{"compound": "missing O atom with N added, near the boundary of amorphous Al₂O₃ on amorphous InGaZn₄O₇", "system": "0.4 Å into the amorphous Al2O3 from interface 2", "method": "DFT-r2SCAN", "remark": "one site in one model; a nearby site is lower; a lower state of another sort isn't counted; includes a wider rearrangement of the stack; an unsure charge correction; a lower structure may be missing; not checked against measurements", "energy change on passivation, atoms exchanged with N₂ molecules, Fermi level at midgap of amorphous InGaZn₄O₇ (negative if exothermic) [eV]": 2.10, "reaction energy of passivation by NH₃ with release of 3/2 H₂, Fermi level at midgap of amorphous InGaZn₄O₇ (negative = exothermic) [eV]": 3.09}
{"compound": "scission of the Si-N bond of Si(NH₂)₃-NHSiF₃ (a Si3N4 model cluster) by OH⁻ in aqueous solution", "system": "3 further explicit waters, etchant at 1 mol/L, associative path", "method": "r2SCAN-D4/SMD//B3LYP-D4", "remark": "this method missed its lab check; ωB97M-V's Si-N barriers are far below those from measured etch rates", "Gibbs free energy barrier at 25 °C (largest rise from the reactants or any preceding minimum) [kJ/mol]": 61.8, "log10(k_Eyring/s⁻¹) per bond at 25 °C with 1 mol/L etchant": 2.0}
{"compound": "Si(110) slab with every first-layer Si singly terminated by H", "system": "O atom (in C2H5O2; bonded to H and C) of reacted acetic acid (turned into C2H5O2 (with H from the slab, on Si)), coverage 0.80 per nm²", "method": "r2SCAN ΔSCF on r2SCAN+rVV10 geometries", "remark": "not checked against measurements; other products may be lower", "O 1s binding energy shift relative to O bonded to H and C in gas-phase AcOH [eV]": -2.54, "initial-state part of the O 1s shift (relative to O bonded to H and C in gaseous AcOH) [eV]": -0.76, "final-state (screening) part of the O 1s shift (relative to O bonded to H and C in gaseous AcOH) [eV]": -1.78}
{"compound": "gaseous ClF4", "system": "name: chlorine tetrafluoride", "method": "PBE0-D3(BJ)//ωB97X-D3(BJ)", "remark": "not checked against measurements", "vertical ionization energy [eV]": 12.74, "adiabatic ionization energy [eV]": 11.15, "vertical EA [eV]": 3.67, "adiabatic electron affinity E_ea [eV]": 5.15, "negative-ion vertical detachment energy [eV]": 6.16}
{"compound": "a-HfO₂ (6.7 F/nm²)", "system": "N atom (bonded to 2 H and C, and to Hf of the surface) of intact adsorbed aniline, coverage 0.84 per nm²", "method": "r2SCAN ΔSCF on r2SCAN+rVV10 geometries", "remark": "not checked against measurements; one small patch, and a learned potential made the glass; the surface is metastable, as it has a lower form", "N 1s XPS chemical shift vs. N bonded to 2 H and C in gas-phase aniline (C6H5NH2) [eV]": 1.30, "initial-state part of the N 1s shift (relative to N bonded to 2 H and C in gaseous aniline) [eV]": 2.46, "final-state (screening) part of the N 1s shift (relative to N bonded to 2 H and C in gaseous aniline) [eV]": -1.16}
{"compound": "pentamolybdenum trisilicide", "space_group": "#140", "system": "native Mo interstitial", "method": "DFT-r2SCAN", "remark": "not checked against measurements; its lowest form is Mo on Si's site plus Si interstitial", "activation volume of migration in the basal plane [Å³]": 2.5, "Vineyard attempt frequency in the basal plane [THz]": 1.8, "unstable-mode frequency (magnitude) at the saddle point for a jump in the ab plane [THz]": 2.4}
{"compound": "CH₃NH* → CH₃* + NH* on Al/Sc-terminated Al₃Sc(111)", "method": "rev-vdW-DF2", "remark": "this method missed its lab check", "E_a from the adsorbed reactant [eV]": 1.31}
{"compound": "gas-phase dissociative electron attachment e⁻ + NbCl4(NHMe) → NbCl3(NHMe) + Cl⁻", "method": "PBE0-D3(BJ)//ωB97X-D3(BJ)", "remark": "not checked against measurements", "thermodynamic threshold (T = 0 K) [eV]": -0.51}
{"compound": "1,5-cyclooctadiene adsorbed on hydroxylated α-Al2O3(0001), with 15.3 bridging OH per nm²", "system": "coverage 0.73 per nm², intact", "method": "r2SCAN+rVV10", "smallest interatomic distance between non-bonded adsorbate C and surface H atoms [angstrom]": 2.24}
{"compound": "amorphous In-Ga-Zn oxide (In:Ga:Zn = 10:1:1)", "system": "O atom (bonded to 2 In and 1 Ga; 3.03 Å from the defect) at interstitial H (charge -1; as H on metal; nearest metals In at 1.9 Å, In at 2.0 Å, Ga at 2.8 Å, Ga at 3.0 Å and In at 3.1 Å)", "method": "HSE06 on r2SCAN geometries", "remark": "such values missed their lab check; a learned potential made the glass; usually not the lowest form at this charge", "¹⁷O C_Q [MHz]": 2.63}
{"compound": "acetone adsorbed on bare TiN(100)", "system": "coverage 0.86 per nm², intact", "method": "vdW-DF2", "remark": "the same calculation in r2SCAN+rVV10 missed its lab check", "E_ads (negative for stable adsorption) [eV]": -0.95}
{"compound": "Co (single atom) / pristine free-standing graphene", "method": "rev-vdW-DF2 on r2SCAN+rVV10 geometries", "remark": "not checked against measurements; assumes that the spin changes freely", "energy barrier for passing through the monolayer from the landing site [eV]": 6.99}
{"compound": "P–W pair (neutral atoms, isolated)", "system": "lowest electronic state found, the interaction energy over the bare nuclei's repulsion", "method": "scalar-relativistic r2SCAN", "remark": "not checked against measurements; lacks spin-orbit coupling, which matters here", "screening function at r = 1.5 Å": 0.000909, "screening function at r = 1.6 Å": 0.000402, "screening function at r = 1.8 Å": -0.000216, "screening function at r = 2 Å": -0.000481}
{"compound": "zinc-blende Ge₀.₅Si₀.₅", "space_group": "#216", "system": "Ru interstitial", "method": "r2SCAN with HSE06 band edges", "remark": "a lower state may be missing", "zero-phonon energy for electron capture at a centre of charge +1 [eV]": 0.94, "Franck-Condon shift d_FC for capture of an electron by a center of charge +1 [eV]": 0.06, "spectral width of the emission at T = 300 K (e⁻ capture, initial q = +1) [eV]": 0.14}
{"compound": "amorphous In-Ga-Zn-O (In:Ga:Zn = 2:1:2)", "system": "O atom (bonded to 2 In and 2 Zn at 1.97 to 2.15 Å), defect-free, quenched sample 3", "method": "HSE06 on r2SCAN geometries", "remark": "such values missed their lab check; a learned potential made the glass", "¹⁷O C_Q [MHz]": -1.73}
{"compound": "Ar–Y pair (neutral atoms, isolated)", "system": "lowest electronic state found, relative to the separate atoms", "method": "scalar-relativistic r2SCAN", "remark": "not checked against measurements", "interatomic potential energy U(r) at r = 3.25 Å [eV]": 0.087, "interatomic potential energy U(r) at r = 3.5 Å [eV]": 0.045}